PET-MAD-S 1.6+D3(BJ) (machine-learned potential) run on rock-salt NaF (Fm-3m), -0.5% biaxial strain in the (001) plane finished: strain energy = 0.257 meV/atom, average in-plane normal stress (+ tensile, − compressive) = -0.731 GPa